1. HfV2O7 (Pa-3), (100) surface: r2SCAN+U ionization potential 8.8 eV
2. InSiSe3 (P-31m), (0001) surface: r²SCAN ionization potential 6.2 eV
3. NiMnIn2O6 (P21/c), (111) surface: r2SCAN+U ionization potential 6.3 eV
4. O4PbZr (No. 88), (001) slab: r²SCAN ionization potential 7.5 eV
5. I2PdSe6 (No. 2), (111) slab: r2SCAN+rVV10 ionization potential 5.8 eV
6. phenakite (Be2O4Si), (21-31) slab: r2SCAN+rVV10 ionization potential 7.7 eV
7. OV (No. 59), (101) slab: r²SCAN ionization potential 2.0 eV
8. ordered LiSn0.5Si0.5S2 (No. 121), (101) slab: r2SCAN+rVV10 ionization potential 5.4 eV
9. Tl2MnSnTe4 (I-42m), (110) surface: r2SCAN+rVV10 ionization potential 4.7 eV
10. LiNiO4P (No. 62), (010) slab: r2SCAN+U ionization potential 6.3 eV
11. Na2CrF4 (P21/c), (10-2) surface: r²SCAN ionization potential 2.9 eV
12. Ba2Bi2O2Te3 (C2/m), (20-1) surface: r2SCAN+rVV10 ionization potential 5.1 eV
13. γ-Ni2O4Si, (100) slab: r2SCAN+U ionization potential 6.8 eV
14. AlK2NaO3 (No. 12), (11-1) slab: r²SCAN ionization potential 3.4 eV
15. CoO3Te (No. 61), (100) slab: r²SCAN ionization potential 5.1 eV
16. SrMg2Ga2N4 (C2/m), (20-3) surface: r²SCAN ionization potential 3.8 eV
17. In2O3 (No. 46), (110) slab: r²SCAN ionization potential 6.7 eV [experimental value: In2O3 (Ia-3): ionisation energy 8.15 eV]
18. AsCa2 (No. 139), (110) slab: r²SCAN ionization potential 2.1 eV
19. CaCu2O2 (No. 141), (100) slab: r2SCAN+rVV10 ionization potential 4.0 eV
20. MgAl2SiN4 (Pmn21), (010) surface: r2SCAN+rVV10 ionization potential 5.1 eV
21. monoclinic BiO3Sr, (100) slab: r²SCAN ionization potential 4.0 eV
22. HgInAsSe (R3m), (11-20) surface: r2SCAN+rVV10 ionization potential 5.4 eV
23. rock-salt BaSe (Fm-3m), (100) surface: r²SCAN ionization potential 4.5 eV [experimental value: BaSe (cubic, Fm-3m): ionisation energy 4.7 eV (298 K, photoelectric threshold)]
24. MgSb2Te4 (R-3m), (0001) surface: r2SCAN+rVV10 ionization potential 5.0 eV